{"compound": "As4Te5", "space_group": "P2_1/m, #11", "method": "HSE06+D3", "a-axis lattice constant [angstrom]": 8.011, "cell parameter along the b axis [angstrom]": 8.812, "lattice constant c [angstrom]": 8.687, "ρ [g cm⁻³]": 5.194, "average nearest-neighbour interatomic distance [angstrom]": 2.570, "conventional unit cell angle β [°]": 102.1}